At the ωB97M-V/SMD//B3LYP-D4 level, the first intermediate in the aqueous cleavage of the Si-O bond of Si(OSiH3)(OH)2-OSiH3 (a cluster model of SiO2) by two HF (3 further explicit waters, etchant at 1 mol/L, its parts already together, associative path; at this point: adduct) shows a Si-O Wiberg bond order (bond to the leaving group) of 0.51, a central Si atomic charge (IAO) of 1.91 e, an intrinsic atomic orbital (IAO) charge of the departing oxygen of -0.98 e and a Wiberg index of the Si–F bond just formed of 0.48.